Compound  Symmetry  System  Theory  Remark  Result
Sc3In2GaN6  P3m1  +2.25% shear strain between [1-100] and [0001]  PET-OMat-S (machine-learned potential)  -  E_strain 1.230 meV per atom; shear stress τ 1.179 GPa
BiSbSe₂Te  P2₁/m  under 2 GPa  HSE06+D3(BJ)  -  cell volume per atom 26.9 Å^3/atom
TaNi3Al2  P4/mmm  -  r²SCAN  doubtful  λe-ph 0.533
Sc4AsSe3  Cmmm  +2% biaxial strain in the (001) plane  r2SCAN+rVV10  -  D(E) averaged from about 0.2 eV below to about 0.2 eV above EF 0.475 states/eV per atom; E_strain 8.043 meV per atom; ⟨σ∥⟩ (tension positive) 3.130 GPa
cesium potassium sodium telluride (CsKNa₂Te₂)  P4mm  -  MS0  -  orientationally averaged effective hole mass (harmonic average) 1.081 m_0
BaCaGa4O8  Imm2  at 20 GPa  r²SCAN  -  minimum optical phonon frequency ω_min at the Γ point (imaginary modes negative) 105.2 1/cm; direction-averaged optical dielectric constant 3.439; n∞ (orientational average) 1.855
GaAl₃BAs₅  R3m  at the lattice parameters of InAl₃BAs₅  evGW@r2SCAN  -  computed band gap 1.09 eV
zirconium ruthenium vanadium nitride (Zr₂RuVN₄)  P3m1  -  r²SCAN  -  D(E) averaged from about 0.2 eV below to about 0.2 eV above EF 0.563 states/eV per atom